Simulation summary

## Bi3LiNa2S6 [P2/m, monoclinic]
PBE results
a-axis lattice constant: 6.856 angstrom
unit cell dimension b: 4.064 angstrom
cell parameter along the c axis: 9.822 angstrom
ρ_calc: 5.297 g cm⁻³
average nearest-neighbor distance ⟨d_NN⟩: 2.739 angstrom
conventional unit cell angle β: 92.17 °

## HgMnSSe [Cm], +3% biaxial strain in the (001) plane
PBEsol results
a-axis lattice constant: 7.200 angstrom
unit cell dimension b: 4.254 angstrom
cell parameter along the c axis: 6.560 angstrom
ρ_calc: 6.059 g cm⁻³
average nearest-neighbor distance ⟨d_NN⟩: 2.442 angstrom
minimum first-shell coordination distance d_min of Mn: 2.348 angstrom

## β-tridymite silica [P63/mmc, hexagonal], -3% [1-100] uniaxial strain
PBEsol results
a-axis lattice constant: 5.156 angstrom
cell parameter along the c axis: 8.621 angstrom
ρ_calc: 1.967 g cm⁻³
average nearest-neighbor distance ⟨d_NN⟩: 1.601 angstrom
minimum first-shell coordination distance d_min of Si: 1.596 angstrom
maximum distance from Si to its first-shell neighbors: 1.608 angstrom
experiment: unstrained SiO2 (high tridymite, P63/mmc): a = 5.03, c = 8.22 Å (above 200 C), density = 2.2 g/cm³ (high-temperature form)

## GdLiO8S2 [P-4n2, tetragonal]
PBE+U results
a-axis lattice constant: 7.634 angstrom
cell parameter along the c axis: 6.092 angstrom

## AlO6ScY2 [P-6m2, hexagonal], 6 GPa
PBEsol results
a-axis lattice constant: 3.473 angstrom
cell parameter along the c axis: 11.60 angstrom
ρ_calc: 4.739 g cm⁻³
average nearest-neighbor distance ⟨d_NN⟩: 1.988 angstrom
minimum first-shell coordination distance d_min of Y: 2.231 angstrom
maximum distance from Y to its first-shell neighbors: 2.245 angstrom

## K6NbSe16Ta [C2, monoclinic]
PBE results
a-axis lattice constant: 13.43 angstrom
unit cell dimension b: 8.593 angstrom
cell parameter along the c axis: 13.43 angstrom
ρ_calc: 3.862 g cm⁻³
average nearest-neighbor distance ⟨d_NN⟩: 2.653 angstrom
conventional unit cell angle β: 100.5 °

## LiNaNbO6Ta [R3, rhombohedral]
PBEsol results
a-axis lattice constant: 5.335 angstrom
cell parameter along the c axis: 13.76 angstrom
ρ_calc: 5.870 g cm⁻³
average nearest-neighbor distance ⟨d_NN⟩: 1.975 angstrom

## tetrataenite (FeNi)
PBEsol results
a-axis lattice constant: 2.467 angstrom
cell parameter along the c axis: 3.534 angstrom
ρ_calc: 8.844 g cm⁻³
average nearest-neighbor distance ⟨d_NN⟩: 2.467 angstrom
minimum first-shell coordination distance d_min of Ni: 2.467 angstrom
maximum distance from Ni to its first-shell neighbors: 2.483 angstrom
experiment: a = 2.533, c = 3.582 Å (tetrataenite, tetraauricupride type, primitive tetragonal cell, Z=1); FeNi (tetrataenite, P4/mmm): density = 8.28 g/cm³